trigonal YAlN₂ in P3m1; GGA-PBEsol; computed Eg (direct): 2.396 eV
cubic TiRuAl₂ in F-43m; SevenNet-0 (machine-learned potential); wavenumber of the lowest-lying optical phonon at the Brillouin zone centre (negative if imaginary): -25.56 cm-1